{"compound": "SrV₂O₆", "space_group": "Pnma", "method": "DEVSIM, from AMSET on HSE06's bands", "on-current of the n-type transistor [μA/μm]": 31}